Computed values

CuTi₂BSe₂ in P3m1
functional: r2SCAN meta-GGA
E_form: -0.8 eV atom⁻¹

TlPbO₃ in R3̄
functional: r2SCAN meta-GGA
E_form: -0.8 eV atom⁻¹

LiCd2InSb4 in Pc
functional: r2SCAN meta-GGA
E_form: -0.2 eV atom⁻¹

NiO₂ in R3̄m
functional: r2SCAN+U
E_form: -0.7 eV atom⁻¹

Zr₂H₃S₂ in R3m
functional: r2SCAN meta-GGA
E_form: -1.1 eV atom⁻¹

La₂AsCl₂ in R3̄m
functional: vdW-DF3-opt2
E_form: -2.1 eV atom⁻¹

HgGe₄Te₅ in P3m1
functional: r2SCAN+rVV10
E_form: 0.0 eV atom⁻¹

Nb₆ON in R3̄
functional: r2SCAN meta-GGA
E_form: -0.9 eV atom⁻¹

Ba5CaGa2N6 in P1
functional: r2SCAN meta-GGA
E_form: -0.7 eV atom⁻¹

CrMoSiO₆ in P4₂nm
functional: r2SCAN+U
E_form: -2.4 eV atom⁻¹

half-Heusler MnPtSb
functional: r2SCAN meta-GGA
E_form: -0.6 eV atom⁻¹

La6BiSe7 in R3
functional: r2SCAN meta-GGA
E_form: -2.2 eV atom⁻¹

AgTe₂ in P3̄m1
functional: r2SCAN+rVV10
E_form: 0.0 eV atom⁻¹

BCT-ZnO
functional: r2SCAN+rVV10
E_form: -1.6 eV atom⁻¹
experiment: ZnO (P63mc): formation enthalpy = -350.46 kJ/mol, or -1.8161 eV/atom (single crystal, 298.15 K, calorimetry)

Cs₂K₂CuCdSnAs in Pmma
functional: r2SCAN meta-GGA
E_form: -0.3 eV atom⁻¹

OsIr7Al8 in Pm-3m
functional: GGA-PBEsol
E_form: -0.9 eV atom⁻¹

CaY₃O₂N₂ in C2/m
functional: r2SCAN meta-GGA
E_form: -2.6 eV atom⁻¹

CuTiNbO₅ in P2₁
functional: HSE06 hybrid DFT
E_form: -2.5 eV atom⁻¹

NaBeP in P4/nmm
functional: r2SCAN+rVV10
E_form: -0.6 eV atom⁻¹

PtHfO₄ in Pnma
functional: r2SCAN meta-GGA
E_form: -2.1 eV atom⁻¹

AgGaSiTe4 in I-4
functional: r2SCAN+rVV10
E_form: -0.2 eV atom⁻¹

Sc4S3Cl2 in R-3m
functional: r2SCAN meta-GGA
E_form: -2.2 eV atom⁻¹

OF₂ in Aea2
functional: r2SCAN0
E_form: 0.1 eV atom⁻¹

CuGaGeTe₄ in I4̄
functional: HSE06 hybrid DFT
E_form: -0.3 eV atom⁻¹

MgZr₄N₆ in P1̄
functional: r2SCAN meta-GGA
E_form: -1.7 eV atom⁻¹

GaCr2Te4 in Fd-3m
functional: r2SCAN meta-GGA
E_form: -0.4 eV atom⁻¹

NO₂F in Cmc2₁
functional: r2SCAN+rVV10
E_form: -0.5 eV atom⁻¹

ZrAlSi in Cmcm
functional: r2SCAN meta-GGA
E_form: -0.6 eV atom⁻¹

NbNF in I4₁md
functional: r2SCAN meta-GGA
E_form: -1.7 eV atom⁻¹

Hg₃SeS₂ in Pnma
functional: r2SCAN+rVV10
E_form: -0.2 eV atom⁻¹

Pd₄Cu₂S in P4/mmm
functional: r2SCAN meta-GGA
E_form: -0.1 eV atom⁻¹

Th4C3As in R-3m
functional: GGA-PBEsol
E_form: -0.5 eV atom⁻¹